DFT results

r²SCAN gives CsCl-type RuAl(110) carrying a lone Ru adsorbate in every surface cell (101 Å² surface supercell) a mean length of the Al–Ru bonds joining the added atoms to the substrate of 2.60 Å and a mean Ru–Ru bond distance between adsorbed atoms and the substrate of 2.30 Å.